Calculated properties

baddeleyite (ZrO2), H-N pair (H_i–N_O), charge -1, spin 1/2, on the O site with 3 Zr at a mean 2.09 Å, about C1 symmetry, nucleus: Zr with 7 O at 2.03 to 2.30 Å, 3.97 Å from the atom with the most spin
functional: DD-PBE0 on HSE06 geometries
remark: hardly checked against measurements for such a metal; this charge is never the stable one; much of the isotropic part may be the PAW potential's error; the isotropic part is numerically unsure by about 3 MHz; the orbital term is left out, and may be large; the isotropic part lacks core polarization
isotropic ⁹¹Zr hyperfine coupling a: 5.18 MHz